| crystal | space group | case | theory | average lattice thermal conductivity at 300 K from the Boltzmann transport equation (machine-learned potential, mass of one element changed) [W/(m·K)] | lattice thermal conductivity along the most conductive direction at 300 K from the Boltzmann transport equation (machine-learned potential, atomic mass of one element changed) [W/(m·K)] | smallest eigenvalue of κ_lat (MLIP, phonon BTE, T = 300 K, one element's mass altered) [W/(m·K)] | ratio of maximum to minimum directional lattice thermal conductivity at 300 K from the Boltzmann transport equation with a machine learning potential and a modified atomic mass for one element | average isotopically pure lattice thermal conductivity at 300 K (BTE, machine-learning potential, atomic mass of one element changed) [W/(m·K)] | phonon ⟨Γ/ω⟩ at 300 K (MLIP, BTE, modified mass for one element) [%] |
|---|---|---|---|---|---|---|---|---|---|
| cubic Li3Mo2O12Y3 | Ia-3d | temperature: 300, mass of: Y, mass: 175.0 | Boltzmann equation in PET-MAD, on a structure that the potential relaxed and DFT didn't, with Y's mass set to 175 | 2.97 | 2.97 | 2.97 | 1.00 | 2.98 | 4.33 |
| KAlO2 | Pbca | temperature: 300, mass of: K, mass: 85.5 | Boltzmann equation in PET-MAD, on a structure that the potential relaxed and DFT didn't, with K's mass set to 85.5 | 1.71 | 1.89 | 1.62 | 1.17 | 1.71 | 5.27 |
| MgHgS2 | P3m1 | temperature: 300, mass of: Mg, mass: 54.9 | Boltzmann equation in PET-MAD, on a structure that the potential relaxed and DFT didn't, with Mg's mass set to 54.9 | 2.27 | 3.04 | 0.73 | 4.15 | 2.34 | 4.56 |
| GaAlO3 | C2/m | temperature: 300, mass of: Al, mass: 58.9 | Boltzmann equation in PET-MAD, on a structure that the potential relaxed and DFT didn't, with Al's mass set to 58.9 | 22.64 | 27.52 | 17.42 | 1.58 | 22.82 | 1.07 |
| cubic Co4InLiO8 | F-43m | temperature: 300, mass of: In, mass: 69.7 | Boltzmann equation in PET-MAD, on a structure that the potential relaxed and DFT didn't, with In's mass set to 69.7 | 33.52 | 33.52 | 33.52 | 1.00 | 33.66 | 0.50 |
| Cd2Sn3O8 | C2/m | temperature: 300, mass of: Cd, mass: 300.0 | Boltzmann equation in PET-MAD, on a structure that the potential relaxed and DFT didn't, with Cd's mass set to 300 | 5.67 | 7.41 | 3.92 | 1.89 | 5.82 | 1.63 |
| rhombohedral Co7Cu13Mg3O26Pt3 | R3 | temperature: 300, grain: 50, mass of: Cu, mass: 149.0 | Boltzmann equation in PET-MAD, on a structure that the potential relaxed and DFT didn't, with Cu's mass set to 149 | 22.25 | 33.65 | 16.56 | 2.03 | 22.97 | 0.83 |
| hexagonal LaO6TaTi | P6322 | temperature: 300, mass of: Ta, mass: 121.8 | Boltzmann equation in PET-MAD, on a structure that the potential relaxed and DFT didn't, with Ta's mass set to 121.8 | 2.71 | 2.85 | 2.44 | 1.17 | 2.74 | 4.67 |
| monoclinic Ca3CdCo8O16 | Pm | temperature: 300, mass of: Cd, mass: 40.1 | Boltzmann equation in PET-MAD, on a structure that the potential relaxed and DFT didn't, with Cd's mass set to 40.1 | 24.05 | 42.49 | 12.87 | 3.30 | 24.29 | 0.64 |
| LiYSn | F-43m | temperature: 300, mass of: Li, mass: 60.0 | Boltzmann equation in PET-MAD, on a structure that the potential relaxed and DFT didn't, with Li's mass set to 60 | 3.62 | 3.62 | 3.62 | 1.00 | 3.78 | 1.60 |
| tetragonal HgSnTe4Zn | P-421m | temperature: 300, mass of: Hg, mass: 111.0 | Boltzmann equation in PET-MAD, on a structure that the potential relaxed and DFT didn't, with Hg's mass set to 111 | 1.61 | 1.72 | 1.56 | 1.10 | 1.63 | 1.97 |
| rhombohedral AlAsMgSe | R3m | temperature: 300, mass of: Mg, mass: 54.9 | Boltzmann equation in PET-MAD, on a structure that the potential relaxed and DFT didn't, with Mg's mass set to 54.9 | 15.22 | 18.42 | 8.83 | 2.09 | 15.78 | 0.61 |
| triclinic Ir3RhS6 | P-1 | temperature: 300, mass of: S, mass: 79.0 | Boltzmann equation in PET-MAD, on a structure that the potential relaxed and DFT didn't, with S's mass set to 79 | 16.47 | 19.28 | 13.88 | 1.39 | 16.69 | 0.26 |
| rhombohedral LuO3Sc | R-3 | temperature: 300, mass of: Sc, mass: 175.0 | Boltzmann equation in PET-MAD, on a structure that the potential relaxed and DFT didn't, with Sc's mass set to 175 | 12.29 | 12.33 | 12.20 | 1.01 | 12.29 | 1.90 |
| orthorhombic CdHgS3Zn | Imm2 | temperature: 300, mass of: S, mass: 24.0 | Boltzmann equation in PET-MAD, on a structure that the potential relaxed and DFT didn't, with S's mass set to 24 | 1.54 | 2.08 | 0.61 | 3.41 | 1.58 | 3.71 |
| HfIrAs | F-43m | temperature: 300, mass of: As, mass: 28.1 | Boltzmann equation in PET-MAD, on a structure that the potential relaxed and DFT didn't, with As's mass set to 28.1 | 18.70 | 18.70 | 18.70 | 1.00 | 18.81 | 0.46 |